Computed values

Formula & Case & Functional & Remark & Result \\
\hline
dimerized Si(100)-(2×1), θ(H) = 1 ML, one H on every dimer atom & reaction Si-H* + VO(OiPr)3 → Si-VO(OiPr)2* + iPrOH (ligand exchange on a hydrogen-ended surface), slab model with a 1.18 nm² lateral cell & HSE06-D3(BJ)//r2SCAN+rVV10 with a ωB97M-V cluster correction & not checked against measurements; crowded by its periodic images & activation barrier (from the adsorbed state) 1.70 eV; transition-state energy (relative to the separated reactants) 0.87 eV; reverse barrier (from the adsorbed products) 0.77 eV; overall barrier (largest rise from any state to a later one, desorption included) 1.70 eV \\
amorphous In-Ga-Zn oxide (In:Ga:Zn = 2:3:1) & O atom (neighbours Ga at 1.82 Å (which has 3 O), Zn at 1.97 Å (4 O), In at 2.26 Å (6 O); 1.74 Å from the defect) at an O vacancy (charge 0; the missing O was bonded to 1 In, 1 Ga and 1 Zn; nearest metals Ga at 1.4 Å, Zn at 2.0 Å, In at 2.0 Å, In at 3.3 Å and Zn at 3.4 Å) & r2SCAN with a full core hole & such values missed their lab check; a learned potential made the glass & shift of the onset of the O K-edge absorption (relative to the same atom without the defect) 0.46 eV; shift of the centroid of the O K-edge absorption (relative to the same atom without the defect) 0.41 eV \\